Calculated properties

[HSE06 with spin–orbit coupling] ordered GeSe1.5S0.5 (space group Cm), electron carriers: highest power factor normalised by the relaxation time at room temperature = 2.9 ×10¹⁰ W/(m K² s), highest power factor normalised by the relaxation time at 600 K = 11 ×10¹⁰ W/(m K² s), highest power factor normalised by the relaxation time at 900 K = 22 ×10¹⁰ W/(m K² s)
[r²SCAN with spin–orbit coupling] ordered Sr0.5Ca0.5Te (space group R-3m), electron carriers: highest power factor normalised by the relaxation time at room temperature = 10 ×10¹⁰ W/(m K² s), highest power factor normalised by the relaxation time at 600 K = 28 ×10¹⁰ W/(m K² s), highest power factor normalised by the relaxation time at 900 K = 51 ×10¹⁰ W/(m K² s)
[HSE06 with spin–orbit coupling] alpha-rubidium azide, electron carriers: peak relaxation-time-normalized power factor at room temperature with S at least 100 μV K⁻¹ in absolute value = 5.5 ×10¹⁰ W/(m K² s)
[r²SCAN with spin–orbit coupling] NaYS2 (sodium yttrium sulfide) (space group R-3m), mobile holes (h⁺): peak relaxation-time-normalized power factor at room temperature with S at least 100 μV K⁻¹ in absolute value = 16 ×10¹⁰ W/(m K² s)
[r²SCAN with spin–orbit coupling] IrAsP (space group P21/c), mobile holes (h⁺) (remark: The undoped crystal's own electrons and holes change the coefficient by 10 μV/K or more up to 10¹⁸ per cm³ at 900 K, and the second set's often at heavier doping and lower temperature too. Those values hang on the gap, and on giving electrons and holes the same relaxation time. r2SCAN usually makes a gap too narrow. HSE06 gives these bands a gap of 1.30 eV): highest power factor normalised by the relaxation time at room temperature = 15 ×10¹⁰ W/(m K² s), highest power factor normalised by the relaxation time at 600 K = 44 ×10¹⁰ W/(m K² s), highest power factor normalised by the relaxation time at 900 K = 71 ×10¹⁰ W/(m K² s)
[r²SCAN with spin–orbit coupling] SrLa2Ta2N6 (space group I4/mmm), holes (remark: The undoped crystal's own electrons and holes change the coefficient by 10 μV/K or more up to 10¹⁹ per cm³ at 600 K and up to 10²⁰ at 900 K, and the second set's often at heavier doping and lower temperature too. Those values, of which some even have their sign reversed, hang on the gap, and on giving electrons and holes the same relaxation time. r2SCAN usually makes a gap too narrow. HSE06 gives these bands a gap of 0.85 eV): highest power factor normalised by the relaxation time at room temperature = 6.2 ×10¹⁰ W/(m K² s), highest power factor normalised by the relaxation time at 600 K = 18 ×10¹⁰ W/(m K² s), highest power factor normalised by the relaxation time at 900 K = 28 ×10¹⁰ W/(m K² s)
[HSE06 with spin–orbit coupling] AlMgON (space group Pca21), electron carriers: highest power factor normalised by the relaxation time at room temperature = 2.4 ×10¹⁰ W/(m K² s), highest power factor normalised by the relaxation time at 600 K = 6.6 ×10¹⁰ W/(m K² s), highest power factor normalised by the relaxation time at 900 K = 12 ×10¹⁰ W/(m K² s)
[r²SCAN with spin–orbit coupling] GeAsP (space group P21), electrons (remark: The undoped crystal's own electrons and holes change the coefficient by 10 μV/K or more up to 10¹⁸ per cm³ at 900 K, and the second set's often at heavier doping and lower temperature too. Those values hang on the gap, and on giving electrons and holes the same relaxation time. r2SCAN usually makes a gap too narrow. HSE06 gives these bands a gap of 1.42 eV): highest power factor normalised by the relaxation time at room temperature = 8.9 ×10¹⁰ W/(m K² s), highest power factor normalised by the relaxation time at 600 K = 30 ×10¹⁰ W/(m K² s), highest power factor normalised by the relaxation time at 900 K = 60 ×10¹⁰ W/(m K² s)